With r²SCAN, we obtain for TlSr2NbO6 (space group P21/c) a conduction-band density-of-states effective mass of 0.49 m0, a Nc at 300 K of 8.5e+18 cm^-3, a ΔE to next CB of 0.00 eV, an effective mass (holes) of 2.1 m0, a valence band DOS mass of 4.5 m0 and a valence band effective density of states Nv at 300 K of 2.4e+20 cm^-3.
Calculations on NpIClF (space group R3m, rhombohedral) with r2SCAN+rVV10 yield an iodine electric field gradient (Vzz) of 5.25 ×10²¹ V/m², a (Vxx − Vyy)/Vzz at the I site of 0.00, a magnitude of CQ(I) of 87.3 MHz, a highest-frequency I NQR line of 26.2 MHz, a chlorine electric field gradient (Vzz) of 0.23 ×10²¹ V/m² and a (Vxx − Vyy)/Vzz at the Cl site of 0.00.
With r²SCAN, we obtain for Co9ErSi2 (space group I41/amd, tetragonal) a local magnetic moment on Er excluding 4f moments of -0.18 Bohr magnetons and a local magnetic moment on Si excluding 4f moments of -0.08 Bohr magnetons.
With r2SCAN+rVV10, we obtain for AgFr2SbBr6 (space group Fm-3m, cubic) a ΔE(VB1–VB2) of 1.06 eV.
Calculations on Mg3AgGa4 (space group Immm) with r²SCAN yield an interband ε2 at 0.5 eV of 114, an interband ε2 at 0.75 eV of 81, an interband ε2 at 1 eV of 45, an interband ε2 at 1.25 eV of 32, an interband ε2 at 1.5 eV of 27 and an interband ε2 at 2 eV of 23.
Calculations on AlGa8Mg2 (space group P4/mmm, tetragonal) with r²SCAN yield a CIELAB lightness L* of 94, a color coordinate a* of 1, a CIELAB b* of 0.00 and a CIELAB chroma of 1.
With r²SCAN, we obtain for Ca2PdGa3Al4 (space group P-4m2) a Ca 3d PDOS at EF (states/eV/Ca atom) of 0.27, a Pd 4d PDOS at EF (states/eV/Pd atom) of 0.20, a Ga 4s PDOS at EF (states/eV/Ga atom) of 0.020, a Ga 4p PDOS at EF (states/eV/Ga atom) of 0.23 and an Al 3p PDOS at EF (states/eV/Al atom) of 0.22.
With r2SCAN+rVV10, we obtain for LuTe3 (space group Cmcm) a reflectivity at 450 nm of 26 %, a reflectivity at 550 nm of 51 %, a reflectivity at 633 nm of 65 % and a reflectivity at 650 nm of 66 %.
With r2SCAN+rVV10, we obtain for AuCsI2Br (space group I4/mmm, tetragonal) a ⟨V_Bader⟩(Cs) of 40.9 Å3, a ⟨V_Bader⟩(Au) of 22.5 Å3, a ⟨V_Bader⟩(I) of 44.4 Å3 and a ⟨V_Bader⟩(Br) of 38.0 Å3.
Calculations on Pd4Ga3 (space group R-3) with r²SCAN yield a number of 4d electrons per palladium atom in filled states of 9.3, a centroid of the occupied Pd 4d PDOS (EF = 0) of -3.44 eV, a number of 4s electrons per gallium atom in filled states of 1.1, a centroid of the occupied Ga 4s PDOS (EF = 0) of -6.89 eV, a number of 4p electrons per gallium atom in filled states of 2.0 and a centroid of the occupied Ga 4p PDOS (EF = 0) of -4.01 eV.
Calculations on Nb2SrS4 (space group Pbcm, orthorhombic) with r²SCAN yield a ΔE(VB1–VB2) of 0.47 eV.
Calculations on AuY5Se4 (space group I4/m, tetragonal) with r²SCAN yield a selenium electric field gradient (Vzz) of -2.66 ×10²¹ V/m² and a (Vxx − Vyy)/Vzz at the Se site of 0.62.
Calculations on Ti6PdN4 (space group Cmcm, orthorhombic) with r²SCAN yield an energy width ΔE of the hyperbolic window of 0.00 eV and an absorptive part ε2 of the interband dielectric function averaged from 800 to 2500 nm of 45.
With r2SCAN+U, we obtain for AmCrBa2O6 (space group Fm-3m, cubic) a site-resolved magnetic moment (Cr) of -2.47 Bohr magnetons, a site-resolved magnetic moment (Am) of 3.85 Bohr magnetons and a site-resolved magnetic moment (O) of -0.07 Bohr magnetons.
With r²SCAN, we obtain for PdSbO4 (space group Pnc2, orthorhombic) a ρλ along the worst axis of 183 ×10⁻¹⁶ Ω m².
Calculations on AlGaCu4Ti2 (space group P4/mmm, tetragonal) with r²SCAN yield a bulk modulus B0 of 150 GPa.
Calculations on AuAg2TlF8 (space group P-1, triclinic) with r²SCAN yield a number of 5d electrons per gold atom in filled states of 8.7, a mean energy of the filled gold 5d states measured from the valence band edge of -4.14 eV, a number of 2p electrons per fluorine atom in filled states of 5.6 and a mean energy of the filled fluorine 2p states measured from the valence band edge of -3.93 eV.
With r²SCAN, we obtain for Ga2AuZr2 (space group P4/mbm, tetragonal) a magnitude of CQ(Ga) of 25.6 MHz and a highest-frequency Ga NQR line of 12.8 MHz.
Calculations on LiBr·H2O (space group Pmma) with HSE yield a calculated minimum direct band gap of 5.89 eV and a calculated band gap with SOC of 5.75 eV.
Calculations on Pd5Hf3 (space group P4/mmm, tetragonal) with r²SCAN (remark: metallic, and in good metals electrons carry most of the heat) yield a Pugh's ratio B/G of 3.04, a longitudinal sound velocity of 4.37 km s⁻¹, a vt of 2.09 km s⁻¹, an average speed of sound of 2.35 km s⁻¹, a θ_Debye of 271 K and a κph,min of 0.71 W/m-K.
Calculations on InCaF3 (space group R3m, rhombohedral) with r²SCAN yield an atomic volume of 17.6 Å3/atom.
With r²SCAN, we obtain for Ga2CoMgLa (space group P4/mmm, tetragonal) a dNN(Co–Ga) of 2.30 Å, a dNN(Mg–Co) of 2.36 Å and a dNN(La–Mg) of 3.26 Å.
With r2SCAN+U, we obtain for PuUMn2O8 (space group Cmmm, orthorhombic) a site-resolved magnetic moment (Mn) of 3.70 Bohr magnetons, a site-resolved magnetic moment (U) of 0.20 Bohr magnetons and a site-resolved magnetic moment (Pu) of 2.93 Bohr magnetons.
Calculations on Al2Ir2Y (space group I4/mmm, tetragonal) with r²SCAN yield an unscreened intraband plasma energy of 5.46 eV, a smallest principal Drude plasma energy ħω_p of 5.00 eV, an energy of the lowest-lying plasmon of 16.51 eV, a −Re(ε)/Im(ε) at a wavelength of 633 nm of 0.20, a fraction of incident sunlight absorbed by an opaque specimen of 37 % and a daylight transmission at 10 nm thickness of 23 %.